Formula	Space group	Case	Theory	Remark	Work function [eV]
hexagonal CuAuO2(10-10)	P63/mmc	slab thickness = 5.2 Å	HISS	doubtful: this k-mesh is coarse for a metal	6.58
cubic ZrPtZn2(110)	F-43m	slab thickness = 6.7 Å	DFT-HSE06	-	4.05
orthorhombic Ba2Si(001)	Pnma	slab thickness = 5.0 Å	optB88-vdW	-	2.01
Ni2ZrGe2	P4/nmm	(100) surface, 7.6 Å film	TM	-	4.17